DFT results

1. tetragonal (P42/nmc) ZrO2 with Sc on 6.25% of the cation sites and F on 3.12% of the anion sites, stress-free, one quasi-random Zr30Sc2O62F2 cell: HSE06 (remark: not checked against measurements) shortest pseudocubic lattice parameter 5.078 Å, b_pc (a_pc ≤ b_pc ≤ c_pc) 5.079 Å, longest edge of the pseudocubic cell 5.205 Å
2. Ge2O≡Si• center near the interface of HfO2/SiO2 with Si0.75Ge0.25(001) coherently strained to Si, 0.4 Å into the Si0.75Ge0.25 from interface 4, the lower (001) face of Si0.75Ge0.25 against SiO2, total charge 0, reaction: Si-H + H2O → Si-OH + H2: r2SCAN+rVV10 (remark: one path at one site in one model; the products have a lower arrangement; not checked against measurements) energy of the final configuration relative to an isolated uncharged passivated centre and one H2O molecule in vacuum -0.57 eV
3. the aqueous conversion of [Fe(C3H11N2)(OH)(H2O)4]³⁺ (octahedral, sextet, ligand bound by 1 amine N, protonated at amine N) to [Fe(C3H11N2)(OH)(H2O)3]³⁺ (trigonal bipyramidal, sextet, ligand bound by 1 amine N, protonated at amine N), balanced by liquid water; ligand, in any protonation state: 1,3-diaminopropane: r2SCAN-D4/SMD//B3LYP-D4 with no outer waters (remark: not checked against measurements) ΔG° at 25 °C 26.9 kJ/mol
4. Σ37 (610)[001] symmetric tilt grain boundary in rock-salt MgO: GGA-PBEsol (remark: not checked against measurements) work of separation (W_sep) 0.97 J m⁻²